DFT results

- (11-20) Na2PtC2 surface (P-3m1), 9.1 Å thick: r²SCAN E_surf 0.50 J/m²